According to one-shot HSE06 on r²SCAN+rVV10 orbitals and geometries, a free-standing (111) film of 6 cation layers cut from cubic (fluorite, Fm-3m) CeO2 (1×2 cell, bare, doped with 2 Y for Ce and 1 O vacancy per 102 Å² cell, dopants in the middle layers) (remark: not checked against measurements; the k-mesh can miss a band edge) has an ionization potential (IP) at the face with the higher vacuum level of 7.17 eV and an E_vac − E_VBM at the surface with the lower E_vac of 7.05 eV.
At the HSE06 on r²SCAN+rVV10 geometries level, a freestanding ZrO2 membrane with (011) faces and 8 cation layers, derived from the polar oIII polymorph (Pca2_1) (polar axis c, at -3% biaxial strain, bare) (remark: this method missed its lab check; it may have no barrier to the lower form; only metastable; the k-mesh can miss a band edge) shows an ionization energy from the bulk VBM at the positive polar surface of 7.08 eV and a bulk-referenced ionization potential of the negatively polarized surface of 8.58 eV.
According to one-shot HSE06 on r²SCAN+rVV10 orbitals and geometries, a free-standing (001)-cut slab of Pbca TiO2 (brookite) containing 6 layers of metal atoms (indexed on a 9.2 × 5.4 × 5.1 Å cell, with 1 × (3 O replaced by 2 N) on each face per 50 Å² cell) (remark: not checked against measurements; the k-mesh can miss a band edge) has an ionization energy averaged over both surfaces of 7.38 eV.
At the r²SCAN+rVV10 level, an isolated TiO2(101) slab of 6 cation layers cleaved from bulk anatase (I41/amd) (2×1 cell, bare, doped with 2 Gd for Ti and 1 O vacancy per 39 Å² cell, dopants in the outermost cation layer) (remark: not checked against measurements; the k-mesh can miss a band edge; 4f levels left out) shows an IP (surface near the dopants) of 6.35 eV, a far-side ionization potential (IP) of 7.69 eV, an electron affinity of the surface near the dopants of 3.71 eV, a far-side electron affinity of 5.06 eV and a calculated band gap (counting any surface states) of 2.64 eV.
At the one-shot HSE06 on r²SCAN+rVV10 orbitals and geometries level, a free-standing (001) film of 6 cation layers cut from polar orthorhombic (Pca21) Hf0.5Zr0.5O2 (polar axis c, Hf and Zr in alternate planes, 1×2 cell, with 2 × (OH⁻ added on the positive face and H⁺ added on the negative face), doped with 1 Ta for Hf and 1 N for O per 53 Å² cell, dopants in the outermost cation layer at the polarization's negative face) (remark: not checked against measurements; sensitive to the arrangement of H; the k-mesh can miss a band edge) shows an ionization potential (IP) on the positive-polarization side of 7.59 eV, an ionization energy of the negative polar surface of 7.66 eV, an electron affinity of the positive polar surface of 2.19 eV, an EA of the negatively polarized surface of 2.27 eV and a calculated band gap (counting any surface states) of 5.39 eV.
According to r²SCAN+rVV10, an isolated TiO2(101) slab of 6 cation layers cleaved from bulk anatase (I41/amd) (2×1 cell, bare, doped with 1 Hf for Ti per 39 Å² cell, dopants in the outermost cation layer) (remark: not checked against measurements; the k-mesh can miss a band edge) has an IP (surface near the dopants) of 7.85 eV, a far-side ionization potential (IP) of 7.70 eV, an electron affinity of the surface near the dopants of 5.23 eV, a far-side electron affinity of 5.08 eV and a calculated band gap (counting any surface states) of 2.62 eV.
According to HSE06 on r²SCAN+rVV10 geometries, a free-standing HfO2 slab (parent phase: monoclinic P21/c, orientation: (-111), cation layers: 3) (with 4 H2O taken up on each face per 44 Å² cell) (remark: not checked against measurements; some molecules are loosely bound and turn easily; sensitive to the arrangement of H; the k-mesh can miss a band edge) has an ionization energy averaged over both surfaces of 6.28 eV and an electron affinity averaged over both surfaces of 0.72 eV.
According to r²SCAN+rVV10, a freestanding (111)-oriented nonpolar Pbcn Hf0.5Zr0.5O2 thin film with a thickness of 5 cation layers (indexed on a 4.9 × 5.7 × 5.2 Å cell, Hf and Zr in alternate planes, at -1.5% biaxial strain, bare) (remark: the same calculation in HSE06 missed its lab check; it may have no barrier to the lower form; only metastable; the k-mesh can miss a band edge) has an ionization energy from the bulk VBM at the positive polar surface of 7.64 eV and a bulk-referenced ionization potential of the negatively polarized surface of 7.53 eV.
According to one-shot HSE06 on r²SCAN+rVV10 orbitals and geometries, a free-standing (-201) film of 6 cation layers cut from θ (C2/m) Al2O3 (indexed on a 11.8 × 2.9 × 5.6 Å cell, 2×1 cell, with 2 HF taken up on each face per 41 Å² cell) (remark: this method missed its lab check; sensitive to the arrangement of H; the k-mesh can miss a band edge) has an ionization energy (IE) from the bulk VBM to the mean vacuum level of the two faces of 7.35 eV.
According to one-shot HSE06 on r²SCAN+rVV10 orbitals and geometries, a freestanding ZrO2 membrane with (111) faces and 6 cation layers, derived from the polar oIII polymorph (Pca2_1) (polar axis c, with 1 × (OH⁻ added on the positive face and H⁺ added on the negative face), doped with 2 Gd for Zr and 1 O vacancy per 46 Å² cell, dopants in the outermost cation layer at the polarization's positive face) (remark: not checked against measurements; includes a lasting rearrangement of the host; sensitive to the arrangement of H; the k-mesh can miss a band edge; 4f levels left out) has an ionization potential (IP) on the positive-polarization side of 6.70 eV, an ionization energy of the negative polar surface of 7.06 eV, an electron affinity of the positive polar surface of 1.19 eV, an EA of the negatively polarized surface of 1.55 eV and a calculated band gap (counting any surface states) of 5.51 eV.
According to r²SCAN+rVV10, a free-standing Hf0.5Zr0.5O2 slab (parent phase: monoclinic P21/c, orientation: (001), cation layers: 6) (Hf and Zr in alternate planes, 2×1 cell, bare, doped with 1 Ca for Hf and 1 O vacancy per 53 Å² cell, dopants in the middle layers) (remark: not checked against measurements; the k-mesh can miss a band edge) has an E_vac − E_VBM at the face with the higher vacuum level before doping of 8.12 eV, an E_vac − E_VBM at the face with the lower vacuum level before doping of 7.28 eV, an EA, face with the higher undoped vacuum level of 4.06 eV, a χ, face with the lower vacuum level pre-doping of 3.22 eV and a calculated band gap (counting any surface states) of 4.06 eV.
At the r²SCAN+rVV10 level, a freestanding HfO2 membrane with (010) faces and 6 cation layers, derived from the polar oIII polymorph (Pca2_1) (polar axis c, 2×1 cell, bare, doped with 1 Al for Hf and 1 interstitial H per 53 Å² cell, dopants in the outermost cation layer at the face with the higher vacuum level before doping) (remark: not checked against measurements; the k-mesh can miss a band edge) shows an E_vac − E_VBM at the face with the higher vacuum level before doping of 7.19 eV, an E_vac − E_VBM at the face with the lower vacuum level before doping of 8.12 eV, an EA, face with the higher undoped vacuum level of 2.81 eV, a χ, face with the lower vacuum level pre-doping of 3.73 eV and a calculated band gap (counting any surface states) of 4.39 eV.
According to r²SCAN+rVV10, the 4-cation-layer free-standing (110) slab of α-PbO2-structured SnO2 (Pbcn) (indexed on a 4.7 × 5.7 × 5.2 Å cell, with 2 HF taken up on each face per 39 Å² cell) (remark: not checked against measurements; sensitive to the arrangement of H; the k-mesh can miss a band edge) has an ionization energy averaged over both surfaces of 8.97 eV, an electron affinity averaged over both surfaces of 6.42 eV and a calculated band gap (counting any surface states) of 2.55 eV.
According to r²SCAN+rVV10, a freestanding ZrO2 membrane with (100) faces and 6 cation layers, derived from the polar oIII polymorph (Pca2_1) (polar axis c, 1×2 cell, bare, doped with 1 Sn for Zr per 51 Å² cell, dopants in the second cation layer) (remark: not checked against measurements; the k-mesh can miss a band edge) has an IP (surface near the dopants) of 7.58 eV, a far-side ionization potential (IP) of 7.39 eV, an electron affinity of the surface near the dopants of 3.76 eV, a far-side electron affinity of 3.57 eV and a calculated band gap (counting any surface states) of 3.82 eV.
According to one-shot HSE06 on r²SCAN+rVV10 orbitals and geometries, a free-standing (001) film of 6 cation layers cut from polar orthorhombic (Pca21) ZrO2 (polar axis c, 1×2 cell, with 2 × (OH⁻ added on the positive face and H⁺ added on the negative face), doped with 1 Be for Zr and 1 O vacancy per 53 Å² cell, dopants in the middle layers) (remark: not checked against measurements; sensitive to the arrangement of H; the k-mesh can miss a band edge) has an ionization potential (IP) on the positive-polarization side of 7.30 eV, an ionization energy of the negative polar surface of 7.94 eV, an electron affinity of the positive polar surface of 2.20 eV, an EA of the negatively polarized surface of 2.84 eV and a calculated band gap (counting any surface states) of 5.10 eV.
According to one-shot HSE06 on r²SCAN+rVV10 orbitals and geometries, a freestanding (110)-oriented rutile TiO2 (P42/mnm) film 6 cation layers thick (2×1 cell, bare, doped with 1 Al for Ti and 1 F for O per 38 Å² cell, dopants in the outermost cation layer) (remark: not checked against measurements; the k-mesh can miss a band edge) has an IP (surface near the dopants) of 8.19 eV and a far-side ionization potential (IP) of 8.27 eV.
At the one-shot HSE06 on r²SCAN+rVV10 orbitals and geometries level, a free-standing ZrO2 slab (parent phase: monoclinic P21/c, orientation: (-111), cation layers: 6) (bare, doped with 2 In for Zr and 1 O vacancy per 44 Å² cell, dopants in the middle layers) (remark: not checked against measurements; the k-mesh can miss a band edge) shows an ionization potential (IP) at the face with the higher vacuum level of 7.59 eV, an E_vac − E_VBM at the surface with the lower E_vac of 7.47 eV, an electron affinity (EA) at the higher-vacuum-level face of 3.13 eV, an electron affinity relative to the lower of the film's two vacuum levels of 3.01 eV and a calculated band gap (counting any surface states) of 4.46 eV.
At the one-shot HSE06 on r²SCAN+rVV10 orbitals and geometries level, C2/m β-Ga2O3 as a free-standing (001) film of 5 cation layers (indexed on a 12.2 × 3.0 × 5.8 Å cell, bare) (remark: not checked against measurements; the k-mesh can miss a band edge) shows an ionization potential (IP) at the face with the higher vacuum level of 9.26 eV and an electron affinity (EA) at the higher-vacuum-level face of 6.31 eV.
According to r²SCAN+rVV10, a free-standing (100) film of 6 cation layers cut from α-PbO2-type (Pbcn) GeO2 (indexed on a 4.3 × 5.3 × 4.8 Å cell, with 3 H2O taken up on each face per 25 Å² cell) (remark: the same calculation in HSE06 missed its lab check; some molecules are loosely bound and turn easily; sensitive to the arrangement of H; the k-mesh can miss a band edge) has an ionisation energy from the bulk band edge (face with the higher vacuum level) of 7.36 eV and an ionization energy (IE) from the bulk VBM to the lower of the two faces' vacuum levels of 7.27 eV.
According to r²SCAN+rVV10, a free-standing (101) slab of tetragonal (P42/nmc) ZrO2 with 6 cation layers (indexed on a 3.6 × 3.6 × 5.2 Å cell, bare, doped with 1 Al for Zr and 1 F for O per 45 Å² cell, dopants in the outermost cation layer) (remark: not checked against measurements; the k-mesh can miss a band edge) has an IP (surface near the dopants) of 7.25 eV, a far-side ionization potential (IP) of 7.14 eV, an electron affinity of the surface near the dopants of 3.00 eV, a far-side electron affinity of 2.89 eV and a calculated band gap (counting any surface states) of 4.25 eV.
According to r²SCAN+rVV10, a free-standing Hf0.5Zr0.5O2 slab (parent phase: monoclinic P21/c, orientation: (001), cation layers: 6) (Hf and Zr in alternate planes, 2×1 cell, bare, doped with 1 Si for Hf per 53 Å² cell, dopants in the second cation layer at the face with the lower vacuum level before doping) (remark: not checked against measurements; the k-mesh can miss a band edge) has an E_vac − E_VBM at the face with the higher vacuum level before doping of 7.77 eV, an E_vac − E_VBM at the face with the lower vacuum level before doping of 7.37 eV, an EA, face with the higher undoped vacuum level of 3.64 eV, a χ, face with the lower vacuum level pre-doping of 3.23 eV and a calculated band gap (counting any surface states) of 4.14 eV.
At the one-shot HSE06 on r²SCAN+rVV10 orbitals and geometries level, a free-standing ZrO2 slab (parent phase: monoclinic P21/c, orientation: (001), cation layers: 6) (2×1 cell, bare, doped with 2 La for Zr and 1 O vacancy per 54 Å² cell, dopants in the outermost cation layer) (remark: not checked against measurements; includes a lasting rearrangement of the host; the k-mesh can miss a band edge) shows an IP (surface near the dopants) of 6.73 eV, a far-side ionization potential (IP) of 8.84 eV, an electron affinity of the surface near the dopants of 1.26 eV, a far-side electron affinity of 3.37 eV and a calculated band gap (counting any surface states) of 5.47 eV.
According to one-shot HSE06 on r²SCAN+rVV10 orbitals and geometries, a free-standing ZrO2 slab (parent phase: monoclinic P21/c, orientation: (-111), cation layers: 6) (with 2 H2O taken up on each face, doped with 1 Ti for Zr per 44 Å² cell, dopants in the middle layers) (remark: not checked against measurements; sensitive to the arrangement of H; the k-mesh can miss a band edge) has an ionization potential (IP) at the face with the higher vacuum level of 7.34 eV, an E_vac − E_VBM at the surface with the lower E_vac of 7.27 eV, an electron affinity (EA) at the higher-vacuum-level face of 2.22 eV, an electron affinity relative to the lower of the film's two vacuum levels of 2.15 eV and a calculated band gap (counting any surface states) of 5.12 eV.